First-principles data

1. Be3N (P6322): r2SCAN calculated density 2.21 g/cm3, energy relative to competing phases 689 meV/atom, cohesive energy 4.12 eV atom⁻¹, Fermi-level density of states 0.26 per eV per atom
2. HfGe2N4 (P-3m1): r2SCAN with the gap of HSE06, with independent particles k_film(193 nm) 0.84, film n at 193 nm 2.63
3. trigonal TiGe2O6 (P-31m): r2SCAN heat of formation -2.3 eV atom⁻¹
4. orthorhombic KSi3As3 (Cmc21): r2SCAN+rVV10 calculated Eg 1.3 eV
5. monoclinic Si3As4 (C2/m): r2SCAN calculated density 3.48 g/cm3, energy relative to competing phases 45 meV/atom, cohesive energy 3.71 eV atom⁻¹
6. LiMgPdSn-type TiVCrAl: hybrid HSE06, quasi-harmonic to first order average linear thermal expansion coefficient at 300 K (HSE06) 9.4 ppm/K, mean αL (HSE06, 300–1000 K) 10.2 ppm/K, thermodynamic Grüneisen parameter at 300 K calculated with the HSE06 hybrid functional 1.38, rate of pressure rise with temperature at constant volume (HSE06, 300 K) 3.34 MPa/K
7. rhombohedral KBiTe2(21-34) surface (R-3m): r2SCAN+rVV10 surface energy σ 0.4 J m-2
8. TlPb3Cu2GaSiO8 (P-1), temperature: 300: Boltzmann equation in the hybrid HSE06 (remark: relaxed again to a volume 8% larger than its try's) HSE06-BTE ⟨κl⟩ at 300 K 0.57 W/(m K), lowest principal lattice thermal conductivity (LTC) at 300 K from an HSE06 phonon BTE calculation 0.33 W/(m K), ratio of maximum to minimum directional lattice thermal conductivity at 300 K from the Boltzmann transport equation with HSE06 2.20, mean phonon Γ/ω (HSE06, 300 K) 4.3 %, fraction of the lattice thermal conductivity due to wave-like tunneling at 300 K with the HSE06 hybrid functional 35 %
9. delafossite CuGaO2 (R-3m), temperature: 300: Boltzmann equation in r2SCAN κl,avg at T = 300 K (r²SCAN) 29.8 W/(m K), lattice thermal conductivity along the least conductive direction at 300 K (BTE, r2SCAN) 23.40 W/(m K), κL,max/κL,min at 300 K (r2SCAN, BTE) 1.83, average frequency-normalised phonon linewidth at 300 K (Boltzmann transport, r2SCAN) 1.81 %, off-diagonal share of the lattice thermal conductivity at 300 K from r2SCAN Boltzmann transport 0.47 %
10. bct-boron nitride, carriers: holes: PBEsol, with the gap widened to HSE06's optical dielectric constant ε∞ with the gap opened to match HSE06 4.1, static dielectric constant with the band gap corrected to the HSE06 value 6.6
11. Rb2InHfV3O12 (P213): r2SCAN+U cell volume per atom 16 Å^3/atom
12. orthorhombic Zn2Si5O12 (P212121): r2SCAN net magnetization 0.0 μB/atom
13. monoclinic BeGa2GeN4 (Pc): r2SCAN+rVV10 net magnetization 0.0 μB/atom
14. rhombohedral InMo3Tc3Se8 (R3): r2SCAN+rVV10 cell volume per atom 21 Å^3/atom
15. PtSe2 (R-3m): r2SCAN ε∞ (r2SCAN) 14.22
16. hexagonal SnNbS2 (P63/mmc): r2SCAN+rVV10 bulk modulus B0 82 GPa
17. monoclinic Ag2Mg5Cd3I18(11-1) surface (C2): r2SCAN+rVV10 surface energy σ 0.2 J m-2
18. PbFCl-type zirconium oxysulfide: G0W0 with spin-orbit coupling calculated Eg 1.8 eV
19. RbPrSiSe4 (P21): HSE06 (remark: 4f levels left out) calculated Eg 3.0 eV
20. orthorhombic LuScAl2O6 (Pmn21): r2SCAN energy relative to competing phases 29 meV/atom
21. orthorhombic TiTeSe2O8 (Ibca): HSE06, on the structure from r2SCAN+rVV10, of the electrons alone, at long wavelengths Δn (HSE06) 0.060, refractive index n (HSE06) 2.159
22. Ta6Si2O9N2 (P-3m1): r2SCAN cell volume per atom 11 Å^3/atom
23. tetragonal LiMg2AlS4(102) surface (I-4): r2SCAN surface energy σ 0.7 J m-2
24. 1T-GeS2 (P-3m1), carriers: electrons: a thermal average over PBEsol's bands (fitted to HSE06's) electron conductivity effective mass (HSE06) 0.360 m_e